Calculated properties

At the r2SCAN+rVV10 level, a Si dangling bond (backed by three O) near the interface of SiO2 on Si(001) (model 2) (2.6 Å into the amorphous SiO2 from interface 1, total charge 0, reaction: Si-F + H2O → Si-OH + HF) (remark: one path at one site in one model; not checked against measurements) shows an energy of the initial state with respect to a lone neutral passivated site and a free H₂O molecule of -0.47 eV, an ETS − [E(neutral passivated site) + E(H₂O, gas)] of 1.04 eV and a FS energy vs. lone neutral passivated center and H₂O(g) of 0.23 eV.
At the RPBE level, a Si dangling bond (backed by three Si, a centre of the Pb family) near the interface of SiO2 on Si0.75Ge0.25(110) strained to Si (0.7 Å into the Si0.75Ge0.25 from interface 2, total charge 0, reaction: Si-H + H2O → Si-OH + H2) (remark: one path at one site in one model; the bonds that change differ from those named; the reactants have a lower arrangement; not checked against measurements) shows an energy of the initial state with respect to a lone neutral passivated site and a free H₂O molecule of 1.37 eV.
At the r2SCAN level, a Si dangling bond (backed by three C) near the interface of SiO2 on the polar faces of 4H-SiC (0.8 Å into the 4H-SiC from interface 1, the Si face, (0001), of 4H-SiC against SiO2, total charge 0, reaction: Si-F + H2O → Si-OH + HF) (remark: one path at one site in one model; not checked against measurements) shows an energy of the initial state with respect to a lone neutral passivated site and a free H₂O molecule of -0.32 eV, an ETS − [E(neutral passivated site) + E(H₂O, gas)] of 2.33 eV and a FS energy vs. lone neutral passivated center and H₂O(g) of 0.11 eV.
At the HISS level, DB_Si (Ge2Si back-bond configuration) near the Si₀.₇₅Ge₀.₂₅(001)/SiO₂/HfO₂ interface (Si₀.₇₅Ge₀.₂₅ at the in-plane lattice constant of Si) (0.6 Å into the Si0.75Ge0.25 from interface 4, the lower (001) face of Si0.75Ge0.25 against SiO2, total charge 0, reaction: Si-H + H2O → Si-OH + H2) (remark: one path at one site in one model; not checked against measurements) shows an energy of the initial state with respect to a lone neutral passivated site and a free H₂O molecule of 0.39 eV, an ETS − [E(neutral passivated site) + E(H₂O, gas)] of 2.21 eV and a FS energy vs. lone neutral passivated center and H₂O(g) of 0.27 eV.